Computed values

At the PBEsol level, Sc4TiVNi6 (space group C2/m, #12) (remark: without LO-TO splitting) shows a maximum zone-center phonon frequency (no LO-TO splitting) of 280 1/cm.